Calculated properties

| crystal | system | functional | remark | result |
|---|---|---|---|---|
| F on O's site in amorphous In-Ga-Zn oxide (In:Ga:Zn = 1:2:1) | charge +1, as a fluoride ion, with F bonded to Ga at 2.04 Å, Zn at 2.10 Å, In at 2.21 Å | r2SCAN | a learned potential made the glass | wavenumber of the highest harmonic normal mode of the defect in a frozen host 356 1/cm; net Bader charge of that fluorine atom -0.79 e |
| interstitial Cl in amorphous In-Zn oxide (In:Zn = 1:2) | charge -1, as a chloride ion, with Cl bonded to Zn at 2.33 Å, Zn at 2.51 Å, Zn at 2.66 Å | r2SCAN | a learned potential made the glass | wavenumber of the highest harmonic normal mode of the defect in a frozen host 265 1/cm; net Bader charge of that chlorine atom -0.69 e |
| F_O in a-In2O3 | charge +1, as a fluoride ion, with F bonded to In at 2.15 Å, In at 2.32 Å, In at 2.35 Å | r2SCAN | a learned potential made the glass | wavenumber of the highest harmonic normal mode of the defect in a frozen host 345 1/cm; net Bader charge of that fluorine atom -0.79 e |